Q: What does PBE give for α-NaFeO2-type lithium nickel oxide (remark: doubtful: the average over energy may be far from the value at the Fermi level itself, and can even change the other way)?
A: The mean density of states in a window of roughly ±0.2 eV centred on E_F is 0.615 states/eV per atom.

Task: estimate the LAK result for Hf₂CSi (R-3m) (at p = 2 GPa).
Answer: mean density of states in a window of roughly ±0.2 eV centred on E_F 0.322 states/eV per atom